First-principles data

| compound | system | method | remark | reaction Gibbs free energy at 700 K and 1 bar [kJ/mol] |
|---|---|---|---|---|
| gas-phase reaction Fe(triaz)3 → Fe(triaz)2 + triaz | triaz: 1,3-diisopropyltriazenido | ωB97M-V//PBE0-D3(BJ) | not checked against measurements; the functionals disagree widely; a ground state's spin is unsure | -20 |
| gas-phase reaction Mo(CO)5(NCMe) → Mo(CO)4(NCMe) + CO | NCMe: acetonitrile | ωB97M-V//PBE0-D3(BJ) | this method missed its lab check | 29 |